| formula | space group | case | theory | remark | E_surf [J m⁻²] |
|---|---|---|---|---|---|
| In₂Au₂Ni₃ | No. 166 | (0001) slab, slab thickness = 20.0 Å | WC | doubtful: it includes the strain energy of another functional's geometry | 1.4 |
| RuNi4 | I4/m | (110) surface, 4.0 Å film | DFT-LDA | doubtful: it includes the strain energy of another functional's geometry | 3.3 |
| AgAuCa₄N₂ | No. 38 | (010) slab, slab thickness = 8.8 Å | DFT-LDA | doubtful: it includes the strain energy of another functional's geometry | 1.4 |
| In3AlAs2Sb2 | P3m1 | (11-20) surface, 6.6 Å film | r²SCAN+D3(BJ)-ATM | doubtful: it includes the strain energy of another functional's geometry | 0.5 |
| RhTi₂C | No. 166 | (112̄0) slab, slab thickness = 4.4 Å | r2SCAN meta-GGA | - | 2.6 |
| TiMo | Pmmn | (100) surface, 8.9 Å film | r2SCAN meta-GGA | - | 2.4 |
| Pb₂Lu | No. 139 | (101) slab, slab thickness = 10.9 Å | DFT (PBEsol) | - | 0.8 |
| CuTiGeSi | No. 129 | (100) slab, slab thickness = 7.2 Å | HSE06 hybrid DFT | doubtful: it includes the strain energy of another functional's geometry | 2.0 |
| FeCuSb | No. 129 | (100) slab, slab thickness = 5.8 Å | DFT (PBEsol) | - | 1.3 |
| VGdO₃ | No. 62 | (001) slab, slab thickness = 7.9 Å | DFT (PBEsol) | not the ground state | 1.4 |
| OsThSi₃ | No. 107 | (100) slab, slab thickness = 8.4 Å | DFT (PBEsol) | - | 1.7 |
| Cu₂LaP₂ | No. 164 | (112̄0) slab, slab thickness = 7.9 Å | PET-OMAD-S (machine-learned potential) | - | 0.9 |
| Au₂Nb | No. 191 | (112̄0) slab, slab thickness = 6.9 Å | r²SCAN+SOC | - | 1.9 |
| GaYN₂ | No. 156 | (112̄0) slab, slab thickness = 3.5 Å | TM | - | 1.0 |
| NiTe | No. 87 | (100) slab, slab thickness = 13.6 Å | DFT (PBEsol) | - | 0.7 |
| ZnO | No. 87 | (110) slab, slab thickness = 11.6 Å | SevenNet-0 (machine-learned potential) | - | 0.4 |
| Sn₂In₆Mg | No. 164 | (112̄0) slab, slab thickness = 5.2 Å | optB88-vdW | doubtful: it includes the strain energy of another functional's geometry | 0.4 |
| ScAu2Zn2Ga | P-3m1 | (11-20) surface, 8.9 Å film | r2SCAN meta-GGA | - | 1.0 |
| PoGa₂Se₄ | No. 87 | (100) slab, slab thickness = 11.3 Å | DFT (PBEsol) | - | 0.3 |
| Nb2PdSi2 | P4/mbm | (100) surface, 15.9 Å film | r²SCAN+SOC | doubtful: it includes the strain energy of another functional's geometry | 2.5 |
| Sn₅SSe₄ | No. 139 | (100) slab, slab thickness = 8.4 Å | DFT (PBEsol) | - | 0.3 |
| YScPt2 | Fm-3m | (110) surface, 4.8 Å film | r²SCAN+SOC | - | 1.0 |
| BaVF6 | R-3m | (11-20) surface, 3.7 Å film | r2SCAN meta-GGA | - | 0.3 |
| Mo₂V | No. 139 | (001) slab, slab thickness = 13.8 Å | DFT (PBEsol) | - | 3.9 |
| Y3Sc2 | R-3m | (11-20) surface, 6.8 Å film | DFT (PBEsol) | - | 1.2 |
| FeRuLaSi₂ | No. 119 | (100) slab, slab thickness = 8.2 Å | vdW-DF-cx | doubtful: it includes the strain energy of another functional's geometry | 2.2 |
| MnFe2PdNi2 | P4mm | (110) surface, 7.4 Å film | MACE-MPA-0 (machine-learned potential) | - | 1.9 |
| Sc5Ru4In | P4/mmm | (110) surface, 4.5 Å film | DFT (PBEsol) | - | 1.8 |
| NbTaN₂ | No. 187 | (112̄0) slab, slab thickness = 7.3 Å | r2SCAN meta-GGA | - | 3.3 |
| Al₂CoTa | No. 123 | (110) slab, slab thickness = 10.0 Å | HSE06 hybrid DFT | doubtful: it includes the strain energy of another functional's geometry | 1.7 |
| Al₃FeTi₂ | No. 194 | (101̄0) slab, slab thickness = 13.1 Å | DFT (PBEsol) | - | 1.8 |
| CdPb₂Te₃ | No. 71 | (001) slab, slab thickness = 6.6 Å | r2SCAN meta-GGA | - | 0.5 |